1. Ga$_{5}$AlP$_{6}$ [#6], +1.5% equibiaxial strain in (001): PBEsol calculated band gap 1.32 eV
2. ZnHfF6 [Fm-3m]: HSE06 calculated band gap 8.58 eV
3. Zn$_{3}$SeTe$_{2}$ [#156]: HSE06 calculated band gap 1.63 eV
4. CdTe: HSE06 calculated band gap 1.41 eV; vs observed: band gap 1.44 eV (β, 300 K)
5. Li16Nb2N8O [R-3], +1.6% biaxial strain in the (0001) plane: AM05 calculated band gap 3.36 eV
6. ordered Ge$_{0.25}$Sn$_{0.75}$O$_{2}$ [#47]: HSE06@PBE calculated band gap 2.27 eV
7. Rb$_{2}$PNO$_{6}$ [#6]: HSE06@PBE calculated band gap 5.09 eV
8. monoclinic NbTaTiLaO₈ [P2]: MS2 calculated band gap 0.59 eV
9. MgI$_{2}$ [#166], -2.4% (0001) biaxial strain, out-of-plane dimension fixed: PBE+D3(BJ) calculated band gap 3.13 eV
10. Sn$_{2}$Ge$_{4}$Se$_{3}$Te$_{3}$ [#8]: LAK calculated band gap 0.47 eV
11. Hf$_{2}$PdPtGeSi [#25]: PBE calculated band gap 0.69 eV
12. B2NP [P3m1], -1% biaxial strain in the (11-20) plane: GW (G0W0@PBE) calculated band gap 1.12 eV
13. anti-CdCl2-type Cs2O [R-3m], at 2 GPa: HSE06@PBE calculated band gap 2.86 eV; vs observed: Cs2O (R-3m): band gap 2.1 eV (n-type, approximate)
14. InAlO$_{3}$ [#12]: r²SCAN+rVV10 calculated band gap 3.19 eV
15. Al5InAs3P3 [P1]: PBE0@PBE calculated band gap 2.78 eV
16. Mg2ZnO3 [P-3m1], +2% uniaxial strain along [0001]: HSE06@PBE calculated band gap 4.52 eV